We ran PBEsol on a neutral C vacancy in ScTi2InC (P4/mmm) (30-atom cell) and found that its density of states within about 0.4 eV of the Fermi level is 0.832 states/eV per atom.
We ran r²SCAN on a neutral Cu interstitial in Al2NP (P-4m2) (32-atom cell) and found that its density of states within about 0.4 eV of the Fermi level is 0.071 states/eV per atom.
When strontium lanthanum aluminum oxide (SrLa₂AlO) (P4/mmm) is calculated with r2SCAN+SOC, the density of states within about 0.4 eV of the Fermi level is 0.485 states/eV per atom.
When Sb at the S position (site 2 of 3) in Ta₃MoS₆Se₂ (Imm2) (1 of 12 replaced) is calculated with r2SCAN+D3(BJ), the density of states within about 0.4 eV of the Fermi level is 0.507 states/eV per atom.
When Fe substituting for Ni (8-fold site) in Ti3Ni4 (R-3) (1 in 16) is calculated with r²SCAN, the density of states within about 0.4 eV of the Fermi level is 0.770 states/eV per atom.
When Cd at the Al position in intermetallic Mg₃Pt₃Al₂ (P6₃/mcm) (1 of 8 replaced) is calculated with PBEsol, the density of states within about 0.4 eV of the Fermi level is 0.384 states/eV per atom.
We ran AM05 on calcium yttrium nickel arsenide (CaYNi₂As₂) (P6₃/mmc) and found that its density of states within about 0.4 eV of the Fermi level is 0.583 states/eV per atom.
When neutral antisite Ni on the Nb sublattice in intermetallic NbNi₂ (I4/mmm) (supercell size: 27 atoms) is calculated with HISS, the density of states within about 0.4 eV of the Fermi level is 0.378 states/eV per atom.
When niobium tungsten molybdenum carbide (NbWMo₂C₂) (P2₁) is calculated with PBEsol, the density of states within about 0.4 eV of the Fermi level is 0.490 states/eV per atom, the shear modulus (Hill average) is 163.3 GPa, the Young's modulus (Hill average) is 417.0 GPa, the Poisson's ratio (Hill average) is 0.277, the longitudinal speed of sound in a polycrystal is 6.979 km/s and the transverse speed of sound in a polycrystal is 3.878 km/s.
When O at the N position in Hf₃GeCN (P-3m1) (with 25% oxygen) is calculated with HSE06, the density of states within about 0.4 eV of the Fermi level is 0.262 states/eV per atom.
When Pd at the Au position (site 1 of 2) in intermetallic AuAg₂ (P-62m) (1 of 9 replaced) is calculated with r²SCAN, the density of states within about 0.4 eV of the Fermi level is 0.269 states/eV per atom.
We ran rev-vdW-DF2 on Fe substituting for Pt (site 2 of 5) in VPt12Pd3 (P4/mmm) (8.33% Fe) and found that its density of states within about 0.4 eV of the Fermi level is 1.114 states/eV per atom, its spin polarisation near the Fermi level is -4.17 %, its net spin moment of the cell is 5.443 μB and its largest spin moment on one atom is 3.184 μB.
We ran r2SCAN+SOC on a neutral vacant Pd site (8-fold site) in palladium telluride (Pd₂Te₃) (R-3) (supercell size: 40 atoms) and found that its density of states within about 0.4 eV of the Fermi level is 0.502 states/eV per atom.
We ran PBEsol on Hf at the Ta position in A15 Ta₃Au (Pm-3n) (1 of 24 replaced) (remark: doubtful: the average over energy may be far from the value at the Fermi level itself, and can even change the other way) and found that its density of states within about 0.4 eV of the Fermi level is 1.082 states/eV per atom.
We ran PBEsol on Cd at the Au position (site 5 of 6) in intermetallic LaAu₁₀Ag₂ (P-1) (1 of 20 replaced) and found that its density of states within about 0.4 eV of the Fermi level is 0.324 states/eV per atom.
We ran PBEsol on Bi at the Sb position in titanium vanadium antimonide (TiV₅Sb₂) (P-4m2) (1 of 8 replaced) and found that its density of states within about 0.4 eV of the Fermi level is 1.105 states/eV per atom.
We ran optB88-vdW on Co at the Ru position in intermetallic RuAl₆ (Cmcm) (1 of 4 replaced) and found that its density of states within about 0.4 eV of the Fermi level is 0.313 states/eV per atom.
When Hf at the Co position in cobalt silicide (Co₃Si) (P6₃/mmc) (1 of 18 replaced) is calculated with PBEsol, the density of states within about 0.4 eV of the Fermi level is 1.276 states/eV per atom.
When Hf substituting for Rh in Ti2Rh (I4/mmm) (1 in 9) is calculated with PBEsol, the density of states within about 0.4 eV of the Fermi level is 0.910 states/eV per atom.
We ran r2SCAN+SOC on intermetallic RuRhGa₂ (P4/mmm) and found that its density of states within about 0.4 eV of the Fermi level is 0.390 states/eV per atom.
When Al at the Mg position in intermetallic Ca₅Mg (P-6m2) (1 of 4 replaced) is calculated with HSE03, the density of states within about 0.4 eV of the Fermi level is 0.929 states/eV per atom.
When Pb at the Sn position (8-fold site) in intermetallic La₂Rh₄AgSn₃ (C222) (1 of 9 replaced) is calculated with r²SCAN, the density of states within about 0.4 eV of the Fermi level is 0.544 states/eV per atom.
We ran r2SCAN+SOC on a neutral vacant Si site (site 1 of 5) in SnSi₅CGe₅ (Pmm2) (supercell size: 48 atoms) and found that its density of states within about 0.4 eV of the Fermi level is 0.191 states/eV per atom.
We ran HSE06 on Y2Pd2In (P4/mbm) and found that its density of states within about 0.4 eV of the Fermi level is 0.434 states/eV per atom.